DFT results

hydroxylated α-Al2O3(0001) surface (15.3 bridging OH nm⁻²), reaction OH* + EtSH → SEt* + H2O (surface group's replacement), 1.37 nm² surface cell by rev-vdW-DF2//r2SCAN+rVV10 (remark: not checked against measurements; a lower path may exist; the path ends above the lowest product, and the step's own rise may be far lower; the product isn't quite the equation's) -> max(Ej − Ei) over all states i and later states j of the reaction path, including the desorbed state 2.70 eV
inward migration of F at the Si-terminated t-MoSi2(112) surface, F overlayer of areal density 9.7 nm⁻² (8 atoms per cell), most weakly held atom penetrating from its optimal site on the surface to its optimal site no more than 2.15 Å beneath it, remainder left adsorbed by RPBE on rescaled rev-vdW-DF2 geometries (remark: not checked against measurements; a whole plane shifted sideways, so it may depend on the slab's size; a lower route may have been missed) -> effective barrier for the overall process, ZPE not included 6.10 eV